Computed values

[r²SCAN with spin–orbit coupling] orthorhombic ordered Cd0.75Zn0.25O (Pmn2_1), free holes (remark: The undoped crystal's own electrons and holes change the coefficient by 10 μV/K or more up to 10¹⁸ per cm³ at 300 K, up to 10¹⁹ at 600 K and up to 10²⁰ at 900 K, and the second set's often at heavier doping and lower temperature too. Those values, of which some even have their sign reversed, hang on the gap, and on giving electrons and holes the same relaxation time. r2SCAN usually makes a gap too narrow. HSE06 gives these bands a gap of 1.29 eV): thermoelectric power at 600 K and a carrier density of 1e+18 cm⁻³ = -175 μV/K, thermoelectric power at 600 K and a carrier density of 1e+19 cm⁻³ = 187 μV/K, thermoelectric power at 600 K and a carrier density of 1e+20 cm⁻³ = 330 μV/K, thermoelectric power at 600 K and a carrier density of 1e+21 cm⁻³ = 160 μV/K
[r²SCAN] orthorhombic Ag5F2S4V (Amm2): C44 = 15.1 GPa, C55 = 2.3 GPa, C66 = 2.4 GPa